Simulation summary

Calculations on cubic perovskite SRO with WC yield a net magnetic moment μ of 0.3 Bohr magnetons per atom. In the lab, SrRuO3 (orthorhombic) shows a saturation moment per atom of 0.28 μB (low temperature).
With HSE06, we obtain for Na2CdSiSeS3 (Cm, #8) a density of 3.432 g cm⁻³, a ⟨d_NN⟩ of 2.413 Å, a lattice parameter a of 6.526 Å, a lattice parameter b of 10.31 Å, a lattice parameter c of 6.030 Å and an angle between the a and c axes of the conventional cell of 120.3 degrees.
With MACE-MPA-0 (machine-learned potential), we obtain for a Mn atom occupying a Pt lattice site (Mn_Pt) in PtTe (P63/mmc, #194) (1 in every 16 substituted) a substitutional energy of 0.2 eV.
Calculations on Se substituting for Hg in cinnabar (HgS) (P3221) (1 in 12) with HSE06 (remark: doubtful: it includes the strain energy of another functional's geometry) yield a substitutional energy of 1.5 eV.
With PBEsol, we obtain for the (11-20) surface of AgZnGa (P3m1) (4.4 Å film) an electron work function of 4.4 eV.
With PBEsol, we obtain for LaAlGe2 (P-3m1, #164) a bulk modulus B_0 of 73 GPa.
With HSE06, we obtain for SrMgPt2Zn(100) (I-4m2, #119) (8.3 Å thick) an electron work function of 3.4 eV.
Calculations on an In atom occupying a Sb lattice site (In_Sb) in famatinite Cu3SbS4 (1 in every 4 substituted) with HSE06 yield a substitutional energy of -0.1 eV.
Calculations on Hf3Au5 (P4/mmm, #123) with PBEsol yield a lowest zone-centre optic mode frequency (negative when imaginary) of 39.05 cm^-1.
Calculations on a Nb atom occupying a Sn lattice site (Nb_Sn) in Sr2SnF8 (C2/m, #12) (1 in every 4 substituted) with PBEsol (remark: doubtful: two programs disagree under PBEsol) yield a largest on-site spin moment of 0.534 μ_B.
With BEEF-vdW, we obtain for the (0001) surface of Cu3Si (tricopper silicide) (P63/mmc, #194) (6.1 Å thick) (remark: doubtful) an electron work function of 5.0 eV.
Calculations on the (110) surface of BaCrO4 (barium chromate) (I41/amd, #141) (11.1 Å thick) with HSE06 yield an ionization potential of 7.9 eV.